Calculated properties

Sn2Ge2SSe2Te (space group Pm, No. 6) / HSE06@PBE / calculated smallest direct gap 0.756 eV